r2SCAN predicts that a Zn atom (bonded to 4 O; to 3 O without the defect; 3.18 Å from the defect) at an O vacancy holding one H (charge +1; as H on metal; the missing O was bonded to 1 In and 2 Ga; nearest metals In at 2.0 Å, Ga at 2.7 Å, Ga at 2.9 Å, Zn at 3.2 Å and Zn at 3.3 Å) in a-InGaZnO4 at a low density of 4.75 g/cm³ (remark: such values missed their lab check; a learned potential made the glass; includes a lasting rearrangement of the glass) has a quadrupole coupling C_Q of ⁶⁷Zn of 32.1 MHz and a field-gradient asymmetry η of 0.05.